First-principles data

r2SCAN predicts that tetragonal NdMnSi [P4/nmm] has a formation energy of -0.62 eV/atom.

r2SCAN gives EuFe2As2 [I4/mmm] a formation energy of -0.65 eV/atom.

r2SCAN gives orthorhombic ordered MnAs0.5P0.5 [Pmmn] a formation energy of -0.49 eV/atom.

r2SCAN gives B20-type manganese monogermanide a formation energy of -0.07 eV/atom.